Simulation summary

r2SCAN+D3(BJ)-ATM predicts that a neutral vacant selenium site (Va_Se) (site 1 of 2) in MgCd₅Se₂Te₄ (P3m1) (supercell size: 36 atoms, reference: pure elements) has a defect formation enthalpy ΔHf of 3.3 eV.

r2SCAN+D3(BJ)-ATM gives neutral sulfur on the magnesium site (S_Mg) in BaMg₂S₃ (Immm) (supercell size: 30 atoms, reference: pure elements) a defect formation enthalpy ΔHf of 4.7 eV.

hybrid DFT (HSE06) predicts that a neutral C vacancy in Lu5Ge3C (P63/mcm) (36-atom cell, from the pure elements) (remark: doubtful: it includes the strain energy of another functional's geometry) has a defect formation enthalpy ΔHf of -1.1 eV.

r2SCAN+rVV10 gives a neutral hydrogen interstitial (Hᵢ) in Zr₂MoCu (Fm-3m) (supercell size: 32 atoms, reference: pure elements) a defect formation enthalpy ΔHf of -0.3 eV.

rev-vdW-DF2 gives a neutral vacant sulfur site (Va_S) (next to 2 Mo and 1 Re) in Mo₃ReS₆Se₂ (Pmm2) (supercell size: 24 atoms, reference: pure elements) a defect formation enthalpy ΔHf of 2.1 eV.

SCAN+rVV10 predicts that a neutral vacant rhenium site (Va_Re) in Sr₂CoReO₆ (P2₁/c) (supercell size: 40 atoms, reference: pure elements) (remark: not the ground state; doubtful: it includes the strain energy of another functional's geometry) has a defect formation enthalpy ΔHf of 4.6 eV.

DFT (PBEsol) gives a neutral Cl vacancy in FrKCl2 (R-3m) (28-atom cell, from the pure elements) a defect formation enthalpy ΔHf of 4.3 eV.

DFT (LDA) predicts that a neutral vacant niobium site (Va_Nb) in Nb₃W (R-3m) (Nb-rich limit, 32-atom supercell) (remark: doubtful: it includes the strain energy of another functional's geometry) has a defect formation enthalpy ΔHf of 3.5 eV.

vdW-DF3-opt1 gives the neutral tellurium self-interstitial (Teᵢ) in Hg₇ZnTe₈ (Amm2) (supercell size: 32 atoms, reference: pure elements) (remark: doubtful: it includes the strain energy of another functional's geometry) a defect formation enthalpy ΔHf of 1.1 eV.

DFT (PBEsol) predicts that a neutral In vacancy (site 4 of 4) in In4NAs3 (P21) (32-atom cell, from the pure elements) has a defect formation enthalpy ΔHf of 1.2 eV.

DFT (PBEsol) predicts that a neutral vacant hafnium site (Va_Hf) (next to 4 Fe and 4 Mn) in Hf₄MnFe₃ (P4/mmm) (supercell size: 32 atoms, reference: pure elements) has a defect formation enthalpy ΔHf of 4.7 eV.

DFT (PBEsol) gives a neutral vacant palladium site (Va_Pd) (site 2 of 4) in Ca₂MnPd₉ (P4/mmm) (supercell size: 24 atoms, reference: pure elements) a defect formation enthalpy ΔHf of 1.0 eV.

DFT (PBEsol) predicts that a neutral H interstitial in Li2PdBr6 (P-31m) (27-atom cell, from the pure elements) (remark: doubtful: it includes the strain energy of another functional's geometry) has a defect formation enthalpy ΔHf of 0.3 eV.

SevenNet-l3i5 (machine-learned potential) predicts that a neutral O vacancy (site 4 of 4) in CaZrTi2O7 (C2) (33-atom cell, from the pure elements) has a defect formation enthalpy ΔHf of 5.6 eV.

DFT (r2SCAN) gives a neutral copper interstitial (Cuᵢ) in SrVZnF₆ (P312) (supercell size: 27 atoms, reference: pure elements) a defect formation enthalpy ΔHf of 3.2 eV.

DFT (PBEsol) predicts that a neutral vacant germanium site (Va_Ge) (5-fold site) in YPt₂Ge₂ (P4/nmm) (supercell size: 30 atoms, reference: pure elements) has a defect formation enthalpy ΔHf of 2.2 eV.

hybrid DFT (HSE06) gives a neutral vacant indium site (Va_In) in ScIn₂Hf₄N₇ (C2/m) (supercell size: 28 atoms, reference: pure elements) (remark: doubtful: it includes the strain energy of another functional's geometry) a defect formation enthalpy ΔHf of -2.3 eV.

DFT (PBEsol) gives a neutral Bi vacancy (12-fold site) in Au3Bi5Sb (P31m) (27-atom cell, from the pure elements) a defect formation enthalpy ΔHf of 0.7 eV.

DFT (LDA) gives a neutral vacant copper site (Va_Cu) in Ni₂Cu₃Al₃ (P-62m) (supercell size: 24 atoms, reference: pure elements) (remark: doubtful: it includes the strain energy of another functional's geometry) a defect formation enthalpy ΔHf of 1.2 eV.

DFT (r2SCAN) predicts that neutral cobalt on the phosphorus site (Co_P) in CoP₂O₇ (C2) (supercell size: 30 atoms, reference: pure elements) (remark: doubtful) has a defect formation enthalpy ΔHf of 6.4 eV.

DFT (r2SCAN) gives neutral molybdenum on the hafnium site (Mo_Hf) in HfMoO₄ (I4₁/amd) (supercell size: 24 atoms, reference: pure elements) (remark: doubtful) a defect formation enthalpy ΔHf of 5.2 eV.

DFT (r2SCAN) gives neutral silver on the aluminum site (Ag_Al) (site 2 of 3) in Ti₂AgAl₃ (Amm2) (supercell size: 36 atoms, reference: pure elements) a defect formation enthalpy ΔHf of 0.8 eV.

DFT (LDA) gives neutral mercury on the lead site (Hg_Pb) (site 2 of 2) in Pb₂Sn₃HgS₆ (P1) (supercell size: 36 atoms, reference: pure elements) (remark: doubtful: it includes the strain energy of another functional's geometry) a defect formation enthalpy ΔHf of 0.9 eV.

hybrid DFT (HSE06) gives a neutral vacant cadmium site (Va_Cd) (next to 4 Se) in Cd₅Se₄Te (I-4) (supercell size: 30 atoms, reference: pure elements) (remark: doubtful: it includes the strain energy of another functional's geometry) a defect formation enthalpy ΔHf of 4.4 eV.